Ta3Mn2Rh (space group P4/mmm) by r2SCAN -> ⟨q_Bader⟩(Ta) 0.85 e, ⟨q_Bader⟩(Mn) -0.70 e, ⟨q_Bader⟩(Rh) -1.16 e
Cs2Cd2Te2S (space group C2/m) by HSE06 -> calculated smallest direct band-gap energy E_g,dir 2.51 eV, calculated energy gap including spin-orbit interaction 2.33 eV, calculated spin-orbit-corrected direct band-gap energy 2.33 eV
Y4ZnAl12 (space group Im-3m, cubic) by r2SCAN -> unscreened Drude plasma frequency ħω_p 4.14 eV, lowest volume plasmon energy E_p 14.60 eV, −Re(ε)/Im(ε) at a wavelength of 633 nm 0.13, total solar absorptance of an opaque surface 33 %, visible transmittance T_vis at a film thickness of 10 nm 12 %, mean imaginary dielectric constant ε₂ due to interband transitions at wavelengths of 800 to 2500 nm 46
Pd7Ga (space group Fm-3m, cubic) by r2SCAN -> ε_2^inter(3 eV) 10, ε_2^inter(5 eV) 6.5
SrNi2(AsO4)2·2H2O (space group C2/m, monoclinic) by r2SCAN+U -> mean atomic volume 10.3 Å^3/atom
BaGa2HfCl8 (space group P2/m) by r2SCAN+rVV10 -> mean atomic volume 29.1 Å^3/atom
NiAuBi (space group F-43m, cubic) by r2SCAN -> total DOS at the Fermi energy calculated with SOC 0.47 per eV per atom
Y6GaSe2S3 (space group C2/m) by r2SCAN -> E_form -1.96 eV atom⁻¹
MgPd3B (space group Cm, monoclinic) by r2SCAN -> ε_2^inter(3 eV) 12, ε_2^inter(5 eV) 5.9
Ba4AuS3 (space group Pmmm, orthorhombic) by r2SCAN+rVV10 -> μ_0M_s 0.015 T, spin polarization at the Fermi level 14 %
Na3CoH6 (space group Pnma, orthorhombic) by HSE06 -> calculated band-gap energy 4.47 eV
ZnBeSe2 (space group I-42d, tetragonal) by r2SCAN -> occupation n_3d per Zn atom 10, band center ε_3d − E_VBM of occupied Zn states -6.36 eV, occupation n_4p per Se atom 4.8, band center ε_4p − E_VBM of occupied Se states -2.59 eV
Mn5Cr3O16 (space group Cm) by r2SCAN+U -> closest Cr–O contact distance 1.82 angstrom, closest Mn–O contact distance 1.87 angstrom
C12H16ClN5O2S (space group P-1, triclinic) by HSE06 -> calculated smallest direct band-gap energy E_g,dir 3.64 eV, calculated energy gap including spin-orbit interaction 3.62 eV
Eu2CrSnO6 (space group Fm-3m, cubic) by HSE06 -> highest Eu on-site moment magnitude within atom-centered spheres 6.48 μ_B, highest Cr on-site moment magnitude within atom-centered spheres 2.38 μ_B
Na4ZnU3N8 (space group R-3m, rhombohedral) by r2SCAN -> E_form -0.96 eV atom⁻¹
TaPt14Cu (space group P4/mmm, tetragonal) by r2SCAN -> average volume of tantalum atoms by Bader partitioning 11.2 Å3, average volume of platinum atoms by Bader partitioning 15.8 Å3, average volume of copper atoms by Bader partitioning 10.0 Å3
Fr2SeCl4 (space group I4/mmm) by r2SCAN+rVV10 -> closest Se–Cl contact distance 2.47 angstrom, closest Fr–Cl contact distance 3.58 angstrom
Sc4RuPt2 (space group R-3m, rhombohedral) by r2SCAN -> 450 nm reflectance 42 %, 550 nm reflectance 47 %, 633 nm reflectance 55 %, 650 nm reflectance 57 %
MgNi4Sb (space group F-43m) by r2SCAN -> 450 nm reflectance 52 %, 550 nm reflectance 61 %, 633 nm reflectance 61 %, 650 nm reflectance 62 %
Ba3WO5Br2 (space group Cmcm, orthorhombic) by r2SCAN -> hole mass along the a-axis 1.7 m_e, m_h* (∥ c) 2.1 m_e
W3CoB4 (space group Pmm2, orthorhombic) by r2SCAN -> calculated band-gap energy 0.00 eV
Hf4Zr3Ti (space group Pmm2, orthorhombic) by r2SCAN -> volume-normalised absorption cross-section of a small spherical particle in water over 400–700 nm 13 μm²/μm³, volume-normalised absorption cross-section of a small spherical particle in water over 700–1350 nm 4.1 μm²/μm³
AgZnSn (space group C2/m) by r2SCAN -> occupation n_4d per Ag atom 9.8, Ag 4d-band center vs. E_F (occupied states) -5.30 eV, occupation n_3d per Zn atom 10, Zn 3d-band center vs. E_F (occupied states) -7.84 eV, occupation n_5s per Sn atom 1.7, Sn 5s-band center vs. E_F (occupied states) -7.14 eV